| Formula | Symmetry | Case | Method | Remark | Result | experiment |
|---|---|---|---|---|---|---|
| Zn<sub>5</sub>Se<sub>4</sub>Te | I-4m2 | - | PET-MAD-S 1.6 (machine-learned potential) | - | cell volume per atom 23.8 Å³ per atom | - |
| HfZrS<sub>3</sub>Se | P3m1 | - | DFT-PBE | - | directional harmonic mean hole mass ⟨1/m<sub>h</sub>*⟩⁻¹ 0.293 mₑ | - |
| K<sub>4</sub>PCl | P-6m2 | - | DFT-HSE06 | - | calculated minimum direct band gap 1.181 eV | - |
| Ru<sub>2</sub>PtNi | C2/m | - | MACE-MPA-0 (machine-learned potential) | - | E<sub>f</sub> 0.10 eV/atom | - |
| NbWMo<sub>2</sub> | Fm-3m | - | DFT-PBE | - | lowest Γ-point phonon frequency excluding acoustic modes (imaginary reported as negative) 180.7 1/cm | - |
| InGa3Al2P6 | P3m1 | - | WC | - | electron effective mass 0.17 mₑ | - |
| ZrMo<sub>3</sub>Fe<sub>3</sub>Si<sub>6</sub> | Cmm2 | - | AM05 | not the ground state | calculated E<sub>gap</sub> 0.00 eV | - |
| SnGeO<sub>2</sub> | P4/nmm | under biaxial strain of +1.6% in the (001) plane, other dimensions fixed | HSE06@PBE | - | calculated minimum direct band gap 2.607 eV | - |
| GaS | - | two-dimensional (2D) nanosheet | DFT-PBE | - | lattice constant a 3.638 Å; nearest-neighbor distance averaged over all atoms 2.362 Å; height difference Δz between the highest and lowest atoms 4.629 Å; min. S–1NN distance 2.362 Å; longest S–neighbour distance in the first coordination sphere 2.362 Å | - |
| rutile WO2 | P42/mnm | - | DFT-PBEsol | - | density of states within about 0.2 eV of the Fermi energy 0.274 states/eV per atom | - |
| cubic ZnS | - | under biaxial strain of +2.4% in the (001) plane, other dimensions fixed | DFT (LDA) | - | electron effective mass 0.16 mₑ | unstrained ZnS (zincblende, F-43m): electron mass = 0.34 m_e (average mass at zone centre) |
| VSi<sub>4</sub>C<sub>5</sub> | Imm2 | - | DFT-PBEsol | - | calculated E<sub>gap</sub> 0.00 eV | - |